Simulation summary

Compound	Symmetry	Functional	Remark	Formation energy [eV per atom]
InB5N5Sb	P3m1	DFT-LDA	doubtful: it includes the strain energy of another functional's geometry	-0.4
SnC2O6	C2	DFT (PBEsol)	-	-1.2
BaSrZr2O6	Fm-3m	DFT (PBEsol)	-	-3.4
CuPt-type InGaP2	-	DFT (PBEsol)	-	-0.3